When perovskite (BaTiO3)_8 containing 3 Ba-site Nd and 3 Ti-site Al (one quasi-random cell, stress-free) is calculated with PBEsol (remark: not checked against measurements), the energy with respect to 0.625 BaTiO3 + 0.375 NdAlO3 in their perovskite phases is 206.4 meV per formula unit.